[r2SCAN ΔSCF on r2SCAN+rVV10 geometries] monoclinic HfO₂(-111) hydroxylated to 2.3 bridged and 2.3 terminal OH groups/nm², surface O atom (bonded to 3 Hf, and to Hf of the adsorbate; 1.3 Å below the adsorbate-free surface's top heavy atom) beside intact adsorbed HfBr4, coverage 0.76 per nm² (remark: its lab check passed, but had no case like this; at best metastable, as a reacted form is lower; a bond of the surface opens): O 1s core-electron binding energy (CEBE) from the adsorbate-free substrate's vacuum level on a scale anchored to one measured line = 535.47 eV, ΔBE(O 1s) vs. the substrate peak = 0.27 eV, initial-state contribution to the O 1s core-level shift relative to the substrate peak = 0.34 eV, O 1s core-level shift from the substrate line (final-state part only) = -0.07 eV
[r2SCAN ΔSCF on r2SCAN+rVV10 geometries] α-cristobalite SiO2(101) with 4.9 single silanols per nm², surface O atom (bonded to H and Si, and to Hf of the adsorbate; 0.1 Å above the adsorbate-free surface's top heavy atom) beside the adsorbed product of the step O-H* + Hf(NEtMe)4 → O-Hf(NEtMe)3* + HNEtMe, coverage 0.61 per nm² (remark: its lab check passed, but had no case like this; the product may have lower forms): O 1s core-electron binding energy (CEBE) from the adsorbate-free substrate's vacuum level on a scale anchored to one measured line = 538.92 eV, ΔBE(O 1s) vs. the substrate peak = 0.95 eV, initial-state contribution to the O 1s core-level shift relative to the substrate peak = 0.82 eV, O 1s core-level shift from the substrate line (final-state part only) = 0.13 eV
[r2SCAN ΔSCF on r2SCAN+rVV10 geometries] bare α-Al₂O₃ (0001) substrate, O atom (in C3H9OSi; bonded to C and Si, and to Al of the surface) of reacted SiMe3(OMe) (split into C3H9OSi (on Al and O) and CH3 (on Al)), coverage 0.73 per nm² (remark: its lab check passed, but had no case like this; other products may be lower): O 1s core-electron binding energy (CEBE) from the adsorbate-free substrate's vacuum level on a scale anchored to one measured line = 538.61 eV, ΔBE(O 1s) vs. the substrate peak = 3.27 eV, initial-state contribution to the O 1s core-level shift relative to the substrate peak = 2.68 eV, O 1s core-level shift from the substrate line (final-state part only) = 0.59 eV
[RPBE ΔSCF on r2SCAN+rVV10 geometries] clean Ru(0001), O atom (in C2H3O; bonded to C, and to Ru of the surface) of reacted MeCHO (split into C2H3O (on Ru) and H (on Ru)), coverage 0.99 per nm² (remark: other products may be lower): O 1s XPS peak position on a Fermi-referenced binding-energy scale calibrated with one measured line = 530.89 eV